Computed values

[RPBE ΔSCF on r2SCAN+rVV10 geometries] clean Mo(110), surface Mo atom (bonded to 10 Mo, and to C of the adsorbate; level with the adsorbate-free surface's top heavy atom; one of 3 alike) beside the adsorbed product of the step SiMe3* → SiMe2* + Me* (earlier: SiMe3(NMe2) dissociates at its bond to NMe2), coverage = 0.89/nm2 (remark: its lab check passed, but had no case like this; the product may have lower forms): Fermi-referenced Mo 3d5/2 XPS binding energy calibrated to a single measured peak = 227.74 eV, Mo 3d5/2 relative binding energy (substrate line set to zero) = -0.16 eV